Calculated properties

rock-salt TlBr (Fm-3m, cubic), neutral Tl_i, 32-atom cell, Br-rich; DFT-LDA (remark: doubtful: it includes the strain energy of another functional's geometry); ΔEf 2.71 eV
rhombohedral ZnSiN2 (R3m, rhombohedral), neutral V_Zn, 28-atom cell, from the pure elements; PET-OMat-S+D3(BJ) (machine-learned potential); ΔEf 3.60 eV
trigonal Sc2AlN3 (P-3m1, trigonal), neutral Sc_Al, 24-atom cell, from the pure elements; r2SCAN meta-GGA (remark: doubtful: it includes the strain energy of another functional's geometry); ΔEf -1.05 eV
tetragonal Ag2O (P4_2/nnm, tetragonal), neutral V_O, under +1.5% of biaxial strain in the (001) plane, 24-atom cell, Ag-rich; DFT-LDA; ΔEf 0.39 eV
YN (P63/mmc), neutral N vacancy, 48-atom cell, N-rich; DFT-LDA (remark: doubtful: it includes the strain energy of another functional's geometry); ΔEf 4.13 eV
SnSi3 (R3), neutral Si-on-Sn antisite (site 3 of 3), 24-atom cell, Si-rich; DFT-LDA; ΔEf 0.41 eV
hexagonal WMoRu6 (P-6m2, hexagonal), neutral W_Ru (site 1 of 2), 24-atom cell, from the pure elements; MACE-MPA-0 (machine-learned potential); ΔEf 0.57 eV
FePtPd2Ni4 (Pmm2), neutral Ni vacancy (site 4 of 4), under -0.5% of biaxial strain in the (010) plane ({100} on the underlying tetragonal axes), 32-atom cell, from the pure elements; DFT (PBEsol); ΔEf 1.57 eV
trigonal La3YO6 (P3m1, trigonal), neutral V_O (site 4 of 6), 30-atom cell, from the pure elements; DFT (PBE); ΔEf 6.59 eV
orthorhombic WSi2 (Immm, orthorhombic), neutral C_i, under -0.5% of biaxial strain in the (100) plane, 27-atom cell, Si-rich; DFT (PBEsol); ΔEf 4.68 eV
tetragonal MgZn2O3 (I-4m2, tetragonal), neutral Mg_Zn, under -2.4% of biaxial strain in the (001) plane, 30-atom cell, from the pure elements; r2SCAN meta-GGA; ΔEf -2.43 eV
rhombohedral Ga3AlP3As (R3m, rhombohedral), neutral V_As, 32-atom cell, from the pure elements; revPBE (remark: doubtful: it includes the strain energy of another functional's geometry); ΔEf 2.51 eV
beta-MnO2 (P42/mnm), neutral F interstitial, 24-atom cell, Mn-rich; DFT (PBEsol); ΔEf 3.00 eV
orthorhombic Hf7TiC4N4 (Pmm2, orthorhombic), neutral V_C (next to 4 Hf and 2 Ti), 32-atom cell, from the pure elements; MACE-MPA-0 (machine-learned potential); ΔEf 1.96 eV
rhombohedral PbCdSSe (R3m, rhombohedral), neutral O_i, 28-atom cell, from the pure elements; DFT (PBEsol) (remark: doubtful: it includes the strain energy of another functional's geometry); ΔEf -0.70 eV
zinc-blende BeSe (F-43m, cubic), neutral Li_i, 54-atom cell, Se-rich; r2SCAN+rVV10 (remark: doubtful: it includes the strain energy of another functional's geometry); ΔEf 1.55 eV
Sc3InAlN5 (R3m), neutral Al-on-Sc antisite (site 3 of 3), 30-atom cell, from the pure elements; PET-OMat-S (machine-learned potential); ΔEf 2.06 eV
cubic Mo6GaAl (Pm-3, cubic), neutral Al_Ga, 32-atom cell, from the pure elements; PET-OMAD-S (machine-learned potential); ΔEf -0.18 eV
rhombohedral SnSi4C5 (R3m, rhombohedral), neutral Si_Sn, 40-atom cell, from the pure elements; PBE+D3(BJ) (remark: doubtful: it includes the strain energy of another functional's geometry); ΔEf -3.85 eV
WMoSe4 (P-6m2), neutral Mo vacancy, under +0.75% of biaxial strain in the (0001) plane, 24-atom cell, from the pure elements; optB88-vdW (remark: doubtful: it includes the strain energy of another functional's geometry); ΔEf 4.64 eV
trigonal Al6As5Sb (P3m1, trigonal), neutral V_Al (site 4 of 6), 36-atom cell, from the pure elements; DFT (PBE); ΔEf 3.23 eV
rhombohedral TiSn3S8 (R-3m, rhombohedral), neutral Ti_i, 24-atom cell, from the pure elements; DFT-LDA (remark: doubtful: it includes the strain energy of another functional's geometry); ΔEf -3.22 eV
rhombohedral PbSi4C5 (R3m, rhombohedral), neutral Pb_i, 30-atom cell, from the pure elements; PET-MAD-S 1.6 (machine-learned potential); ΔEf 9.14 eV
monoclinic In2GaAl2P5 (Cm, monoclinic), neutral Al_i, 30-atom cell, from the pure elements; DFT (PBEsol); ΔEf 2.58 eV
pyrargyrite Ag3SbS3, neutral V_S, 28-atom cell, from the pure elements; DFT (PBE); ΔEf 1.52 eV
tetragonal TaZrCu (I4mm, tetragonal), neutral Zr_Cu, 27-atom cell, from the pure elements; r2SCAN meta-GGA; ΔEf 1.55 eV
CdZnSeTe (P3m1), neutral Zn vacancy, 36-atom cell, from the pure elements; DFT (PBE) (remark: doubtful: it includes the strain energy of another functional's geometry); ΔEf 2.17 eV
trigonal ScGaN2 (P3m1, trigonal), neutral O_i, 36-atom cell, from the pure elements; DFT (PBEsol); ΔEf -0.52 eV
tetragonal Zr2Ga (I4/mcm, tetragonal), neutral V_Ga, 24-atom cell, Zr-rich; DFT (PBE); ΔEf 1.09 eV
WSiC2 (P3m1), neutral Cu interstitial, 36-atom cell, from the pure elements; WC (remark: doubtful: it includes the strain energy of another functional's geometry); ΔEf 4.11 eV
TaRuSb (F-43m), neutral Ru-on-Sb antisite, 24-atom cell, from the pure elements; RPBE (remark: doubtful: it includes the strain energy of another functional's geometry); ΔEf 3.52 eV
trigonal Se (P3221), neutral H interstitial, 27-atom cell, from the pure elements; PET-OMat-S (machine-learned potential) (remark: doubtful: it includes the strain energy of another functional's geometry); ΔEf 0.92 eV